oxidative addition reaction Pt(CH3)2(CO)2 + NH3 → PtH(CH3)2(NH2)(CO)2 in the gas phase by PBE0-D3(BJ)//ωB97X-D3(BJ) (remark: the same calculation in ωB97M-V missed its lab check on activation energies) → activation enthalpy at 298 K (from separated reactants, singlet path) 265.8 kJ/mol
gas-phase reaction In(iPr)Cl2 → InHCl2 + propene by PBE0-D3(BJ) (remark: not checked against measurements) → activation enthalpy at 298 K (one step) 203.6 kJ/mol, activation entropy at 298 K and 1 bar (one step) -9 J/(mol K)